* parallel bilayer of CdI2-type CaCl2 sliding from AbC AbC to AbC BcA stacking, stacking listed bottom to top, anions in uppercase: rev-vdW-DF2 (remark: not checked against measurements) a (fixed at the monolayer value) 4.076 angstrom, peak interlayer shear stress (out of AbC BcA stacking) 295 MPa
* Al<sub>2</sub>S<sub>2</sub>Se quintuple layer of α-In<sub>2</sub>Se<sub>3</sub> type (Se-Al-S-Al-S from the top), polar start, lower cation fourfold and upper cation sixfold coordinated, relaxed: r2SCAN meta-GGA (remark: not checked against measurements) lattice parameter a 3.639 angstrom, thickness between the outermost atomic planes 5.89 angstrom, out-of-plane offset of the central anion from the metals' mean height, positive upward 0.335 angstrom, P_2D (out of plane, positive upward) -19.16 pC/m, electrostatic potential step ΔV (upper minus lower vacuum) -2.164 V
* bilayer of GaSe-type GaInS2 (S-Ga-In-S from the bottom) on ZrS2 sliding from AbC AccA to AbC BaaB stacking, site letters run upward, cations lowercase and anions uppercase, layers constrained to equal in-plane lattice constants: rev-vdW-DF2 (remark: not checked against measurements) lattice parameter a 3.695 angstrom, change in the electrostatic potential offset (upper vacuum plateau minus lower) -50.1 mV, 2D ferroelectric polarization (half the magnitude of the out-of-plane dipole change per area on switching) 0.222 pC/m, ideal interlayer shear strength for sliding from AbC AccA stacking 342 MPa
* AbA–CaC–BcB–CaC–AbA–BcB-stacked 6-layer WSe<sub>2</sub>, stacking listed bottom to top, anions in uppercase: r2SCAN+rVV10 a (fixed at the monolayer value) 3.303 angstrom, potential step (top vacuum minus bottom vacuum) -49.3 mV, P_2D (out of plane, positive upward) -0.437 pC/m
* an antiparallel bilayer of CdI2-type ZnCl2 on HfS2 sliding from AbC AcB to AbC BaC stacking, sites lettered from the bottom, anions in capitals, strained to a common lattice: optB86b-vdW (remark: not checked against measurements) lattice parameter a 3.585 angstrom, change in the electrostatic potential offset (upper vacuum plateau minus lower) -38.8 mV, 2D ferroelectric polarization (half the magnitude of the out-of-plane dipole change per area on switching) 0.172 pC/m, maximum interlayer shear stress for sliding out of AbC AcB stacking 302 MPa